DFT-LDA gives Ti2TaVN2 (P4mm) (-1.5% biaxial strain in the (100) plane) a cell volume per atom of 11.2 A^3/atom.
DFT (PBEsol) predicts that Ca₄Sn₂S₃O₅ (Pm, monoclinic) (biaxially strained by +1% in the (001) plane) has a cell volume per atom of 17.4 A^3/atom.
MACE-MPA-0 (machine-learned potential) gives SrZn₂YTe₄ (P2/m, monoclinic) a cell volume per atom of 30.3 A^3/atom.
SevenNet-l3i5+D3(BJ) (machine-learned potential) gives Sr₃Bi₂S₄Te₂ (R3̄m, rhombohedral) a cell volume per atom of 28.7 A^3/atom.
PET-OMat-S (machine-learned potential) gives SnTe₂ (tin ditelluride) (Pa3̄, cubic) a cell volume per atom of 37.1 A^3/atom.
DFT (r2SCAN) gives Al₆N₅Sb (R3, rhombohedral) a cell volume per atom of 12.6 A^3/atom.
PET-OMat-S (machine-learned potential) gives Hf₂FeSi₂ (C2/m, monoclinic) a cell volume per atom of 15.6 A^3/atom.
DFT (PBEsol) predicts that La₂Fe₂CoPtB₄ (C222, orthorhombic) (under uniaxial strain of -1.5% in the [001] direction) has a cell volume per atom of 13.6 A^3/atom.